- EtNH2 adsorbed on α-cristobalite SiO2(101) with 2.4 OSiMe3 and 2.4 OH per nm², coverage 0.61 per nm², intact: r2SCAN+rVV10 (remark: distant slab atoms move, so it may depend on the cell's size; one of several forms of this termination) shortest H···N hydrogen-bond distance (surface O-H donor) 1.53 Å
- W(CO)$_{6}$ adsorbate on β-phase Si$_{3}$N$_{4}$(0001) with 6.0 F and 6.0 NH per nm², adsorbed as the whole molecule, 0.67 per square nanometre: r2SCAN+rVV10 shortest H···O hydrogen-bond distance (surface N-H donor) 2.29 Å
- Si(100)-(2×1) with one Br on each dimer atom and adsorbed H$_{2}$O, adsorbed as the whole molecule, 0.85 per square nanometre: r2SCAN+rVV10 d$_{min}$(H···Br) for O-H···Br hydrogen bonds donated by the adsorbate 2.56 Å, largest adsorption-induced change in O-H bond length 0.009 Å
- butanal adsorbed on TiN(111), with a full layer of O in the places of the next N, and H on one O in three, adsorbed as the whole molecule, 1.08 per square nanometre: r2SCAN+rVV10 (remark: an idealized termination; at best metastable, as a reacted form is lower in r2SCAN+rVV10) shortest donor-H-to-acceptor distance in O-H···O hydrogen bonds from the surface 1.72 Å, largest adsorption-induced change in C-O bond length 0.012 Å
- HI on hydroxylated anatase TiO$_{2}$(001) with 4.7 terminal OH per nm², adsorbed as the whole molecule, 0.78 per square nanometre: r2SCAN+rVV10 (remark: the real surface's reconstruction is left out; at best metastable, as a reacted form is lower in r2SCAN+rVV10) d$_{min}$(H···O) for I-H···O hydrogen bonds donated by the adsorbate 1.88 Å, largest adsorption-induced change in I-H bond length 0.032 Å
- Se(SiMe3)2 adsorbed on hydroxylated α-Al2O3(0001), with 15.3 bridging OH per nm², coverage 0.73 per nm², intact: r2SCAN+rVV10 shortest H···Se hydrogen-bond distance (surface O-H donor) 2.55 Å, largest adsorption-induced change in Se-Si bond length 0.010 Å
- H$_{2}$O$_{2}$ on 1 ML OH-capped 4H-SiC(0001) (one OH atop each top Si), adsorbed as the whole molecule, 1.02 per square nanometre: r2SCAN+rVV10 (remark: an idealized termination) shortest donor-H-to-acceptor distance in O-H···O hydrogen bonds from the surface 1.61 Å, largest adsorption-induced change in O-H bond length 0.014 Å, largest Δd(O-O) on adsorption 0.000 Å
- CHF$_{3}$ adsorbed on hydroxylated rutile SnO$_{2}$(110), with 4.7 terminal OH and 4.7 bridging OH per nm², adsorbed as the whole molecule, 0.78 per square nanometre: r2SCAN+rVV10 shortest H···F hydrogen-bond distance (surface O-H donor) 2.07 Å, largest adsorption-induced change in C-F bond length 0.013 Å, largest adsorption-induced change in C-H bond length -0.003 Å
- HF adsorbed on hydroxylated monoclinic HfO2(-111), with 2.3 terminal OH, 2.3 bridging OH and 2.3 H2O per nm², coverage 0.76 per nm², intact: r2SCAN+rVV10 (remark: at best metastable, as a reacted form is lower in r2SCAN+rVV10) d$_{min}$(H···O) for F-H···O hydrogen bonds donated by the adsorbate 1.44 Å, largest adsorption-induced change in F-H bond length 0.077 Å
- N2 adsorbed on amorphous InGaZnO4 with 6.9 OH per nm², coverage 0.86 per nm², intact: r2SCAN+rVV10 (remark: one small patch, and a learned potential made the glass; the surface is metastable, as it has a lower form) shortest H···N hydrogen-bond distance (surface O-H donor) 2.12 Å, largest Δd(N-N) on adsorption 0.000 Å
- HBr/monolayer MoS$_{2}$, freestanding, adsorbed as the whole molecule, 0.72 per square nanometre: r2SCAN+rVV10 d$_{min}$(H···S) for Br-H···S hydrogen bonds donated by the adsorbate 2.45 Å, largest adsorption-induced change in Br-H bond length 0.010 Å
- aniline adsorbed on bare α-MoO3(010), adsorbed as the whole molecule, 0.77 per square nanometre: r2SCAN+rVV10 (remark: the gap nearly closes, so it's sensitive to the cell and method) d$_{min}$(H···O) for N-H···O hydrogen bonds donated by the adsorbate 2.28 Å, largest adsorption-induced change in C-N bond length -0.043 Å, largest Δd(C-C) on adsorption 0.016 Å
- NEt3 adsorbed on amorphous Si2N2O with 1.7 NH2, 3.4 OH and 3.4 NH per nm², coverage 0.85 per nm², intact: r2SCAN+rVV10 (remark: one small patch, and a learned potential made the glass; the surface is metastable, as it has a lower form) shortest H···N hydrogen-bond distance (surface O-H donor) 1.62 Å, largest adsorption-induced change in C-H bond length -0.016 Å, largest adsorption-induced change in C-N bond length 0.011 Å